First-principles data

Neutral antisite Ir on the U sublattice (Ir_{U}) in SnIrU [P-62m] (27-atom cell, μ_i = μ_i(pure element)) was studied in DFT (r2SCAN) (remark: doubtful: it includes the strain energy of another functional's geometry), where its defect formation energy equals 2.4 eV.
A neutral Nb interstitial in Rb2NbCl6 [Fm-3m] (36-atom cell, from the pure elements) was studied in DFT (r2SCAN), where its defect formation energy equals 2.6 eV.
Within hybrid DFT (HSE06), a neutral Ir-on-Ga antisite in TiIr2Ga [I4/mmm] (32-atom cell, from the pure elements) (remark: doubtful: it includes the strain energy of another functional's geometry) is found to have a defect formation energy of 1.6 eV.
A neutral O monovacancy (V_{O}) (site 1 of 4) in Zn2Cd3MgO6 [R3] (24-atom cell, μ_i = μ_i(pure element)) was studied in DFT-PBEsol, where its defect formation energy equals 2.2 eV.
Within hybrid DFT (HSE06), a neutral Sb monovacancy (V_{Sb}) in ZnK2Cs2Sb2 [R-3m] (28-atom cell, μ_i = μ_i(pure element)) (remark: doubtful: it includes the strain energy of another functional's geometry) is found to have a defect formation energy of 2.6 eV.
Within DFT-PBEsol, a neutral Al monovacancy (V_{Al}) (site 3 of 4) in Al6As5Sb [Pmm2] (72-atom cell, μ_i = μ_i(pure element)) (remark: doubtful) is found to have a defect formation energy of 3.8 eV.
A neutral Ti monovacancy (V_{Ti}) in Zn4TiZr5 [P4/mmm] (40-atom cell, μ_i = μ_i(pure element)) was studied in hybrid DFT (HSE06) (remark: doubtful: it includes the strain energy of another functional's geometry), where its defect formation energy equals 2.1 eV.
A neutral Li monovacancy (V_{Li}) (8-fold site) in RuLi4H6 [R-3c] (44-atom cell, μ_i = μ_i(pure element)) was studied in DFT-PBEsol, where its defect formation energy equals 3.0 eV.
Within DFT (r2SCAN), a neutral In monovacancy (V_{In}) in InCu4Ca [F-43m] (24-atom cell, μ_i = μ_i(pure element)) is found to have a defect formation energy of 1.7 eV.
Neutral antisite C on the N sublattice (C_{N}) (site 1 of 3) in V2Ta2CN3 [P3m1] (32-atom cell, μ_i = μ_i(pure element)) was studied in PET-OMat-S (machine-learned potential), where its defect formation energy equals 1.7 eV.
Within DFT (r2SCAN), a neutral Fe-on-Mo antisite in MoFe4 [I4/m] (25-atom cell, Mo-rich) (remark: doubtful: it includes the strain energy of another functional's geometry) is found to have a defect formation energy of -0.6 eV.
A neutral C interstitial in AuCu14Zn [Amm2] (48-atom cell, from the pure elements) was studied in DFT (r2SCAN), where its defect formation energy equals 2.4 eV.
Within SevenNet-l3i5 (machine-learned potential), a neutral I self-interstitial (I_{i}) in TlCaTeI [R3m] (28-atom cell, μ_i = μ_i(pure element)) (remark: doubtful: it includes the strain energy of another functional's geometry) is found to have a defect formation energy of 0.7 eV.
Within DFT (r2SCAN), a neutral Hg self-interstitial (Hg_{i}) in SnHgBaS4 [Ama2] (28-atom cell, μ_i = μ_i(pure element)) (remark: doubtful: the cells may differ in a second way, such as a distortion that only some of them made, so their differences needn't come from the stated change) is found to have a defect formation energy of 0.5 eV.
A neutral Pd monovacancy (V_{Pd}) (site 3 of 4) in BiPd8Pt2 [P-1] (33-atom cell, μ_i = μ_i(pure element)) was studied in DFT-PBEsol, where its defect formation energy equals 0.9 eV.
A neutral interstitial O atom (O_{i}) in AlCu3Ca2Ge4 [P-4m2] (30-atom cell, μ_i = μ_i(pure element)) was studied in hybrid DFT (HSE06) (remark: doubtful: it includes the strain energy of another functional's geometry), where its defect formation energy equals -2.0 eV.
A neutral Zn monovacancy (V_{Zn}) (site 1 of 5) in Zn5HgCd2S8 [P1] (32-atom cell, μ_i = μ_i(pure element)) was studied in hybrid DFT (HSE06) (remark: doubtful: it includes the strain energy of another functional's geometry), where its defect formation energy equals 5.3 eV.
Within DFT (r2SCAN), a neutral Cs monovacancy (V_{Cs}) (next to 4 As and 8 Cs) in Cs3As [P63cm] (supercell size: 24 atoms, chemical potential limit: Cs-rich) is found to have a defect formation energy of 0.8 eV.
A neutral Ga monovacancy (V_{Ga}) (site 2 of 2) in Ga2Ba5Sb [Fmmm] (32-atom cell, μ_i = μ_i(pure element)) was studied in r2SCAN+SOC (remark: doubtful: it includes the strain energy of another functional's geometry), where its defect formation energy equals 1.4 eV.
Within r2SCAN+D3(BJ), neutral antisite As on the Te sublattice (As_{Te}) (3-fold site) in As10Te3 [R-3m] (supercell size: 52 atoms, chemical potential limit: As-rich) is found to have a defect formation energy of -0.1 eV.
Within DFT (r2SCAN), a neutral P self-interstitial (P_{i}) in Al5P4Sb [I-4] (40-atom cell, μ_i = μ_i(pure element)) is found to have a defect formation energy of 3.1 eV.
A neutral O vacancy (site 1 of 4) in Sn2GeSiO8 [Imm2] (36-atom cell, from the pure elements) was studied in DFT-PBEsol, where its defect formation energy equals 3.9 eV.
A neutral Pd monovacancy (V_{Pd}) in Ag3PdSr2Sb4 [P-4m2] (40-atom cell, μ_i = μ_i(pure element)) was studied in PET-MAD-S 1.6 (machine-learned potential), where its defect formation energy equals 1.0 eV.
A neutral In self-interstitial (In_{i}) in In5NP4 [Cm] (30-atom cell, μ_i = μ_i(pure element)) was studied in DFT-PBEsol (remark: doubtful: a reported test of magnetic order or of stability may not show what is said of it), where its defect formation energy equals 0.6 eV.